DFT results

bare copper(111), reaction [C2H3O2]* + HfCpCl3 → Cl* + [C2H3O2]Hf(C5H5)Cl2* (HfCpCl3 = trichloro(cyclopentadienyl)hafnium) at a full inhibitor layer of acetic acid (bound by AcOH → C2H3O2* + ½ H2; 6.7 per nm²), 1.48 nm² cell, gas at 10 Pa / transition-state theory on optB88-vdW//r²SCAN+rVV10 (remark: not checked against measurements; the product can fall back, so it assumes a further step that takes 1 s; with estimated vibrations) / log10(r_net / s⁻¹) per site at 150 °C, competing reactions neglected: -7.7 / log10(r_net / s⁻¹) per site at 250 °C, competing reactions neglected: -6.6 / log10(r_net / s⁻¹) per site at 350 °C, competing reactions neglected: -7.2
wurtzite CoO(0001) with 5.7 bridging OH per nm² (a model of cobalt's native oxide), reaction O-H* + HfCl4 → O-HfCl3* + HCl at a full inhibitor layer of butylphosphonic acid (bound by BuPO3H2 → PC4H10O3* + H*; 2.8 per nm²), less one molecule per cell,, 1.40 nm² cell, gas at 10 Pa / transition-state theory on optB88-vdW//r²SCAN+rVV10 (remark: not checked against measurements; a surface atom is drawn up, over an unknown barrier; from a constrained structure, not a true saddle; the separated products may be too high; this method nearly closes the oxide's gap; with estimated vibrations) / log10(r_net / s⁻¹) per site at 150 °C, competing reactions neglected: -4.1 / log10(r_net / s⁻¹) per site at 250 °C, competing reactions neglected: -0.8 / log10(r_net / s⁻¹) per site at 350 °C, competing reactions neglected: 1.4
amorphous HfO2 surface bearing 6.7 OH groups per nm², reaction C5H9O2* + H2O → tBuCOOH + OH* at a full inhibitor layer of pivalic acid (bound by tBuCOOH + OH* → C5H9O2* + H2O; 3.3 per nm²), 1.19 nm² cell / ωB97M-V//r²SCAN+rVV10 (remark: r2SCAN+rVV10 missed its lab check on layers' densities and losses; one patch of a glass that a learned potential made) / reaction energy from the separated reactants to the adsorbed products: -0.11 eV / overall energy change of reaction from isolated reactants to isolated products: 0.94 eV / product desorption energy: 1.05 eV
amorphous SiO2 surface bearing 4.1 OH groups per nm², reaction [C2H3O2]* + Mo(PhEt)2 → [C2H3O2]Mo(PhEt)* + PhEt (Mo(PhEt)2 = bis(ethylbenzene)molybdenum) at a full inhibitor layer of acetic acid (bound by AcOH + OH* → C2H3O2* + H2O; 3.4 per nm²), less one molecule per cell,, 1.45 nm² cell, gas at 10 Pa / transition-state theory on rev-vdW-DF2//r²SCAN+rVV10 (remark: not checked against measurements; from a constrained structure, not a true saddle; one patch of a glass that a learned potential made; the constraint may raise the top; the products lie above the transition state; the slab has a lower form; with estimated vibrations) / decadic logarithm of the reaction probability per incident molecule at 250 °C: -16.9